First-principles data

formula; space group; case; theory; work function [eV]
Al3La3Si; Imm2; (010) surface, 6.6 Å thick film; HSE06; 3.32